We ran LDA on monoclinic MgCdZn₂SeS₃ (Cm) (remark: doubtful: it includes the strain energy of another functional's geometry) and found that its enthalpy of mixing ΔH_mix from the R3m end members MgCdZn₂S₄ and MgCdZn₂Se₄ is 18.05 meV per atom.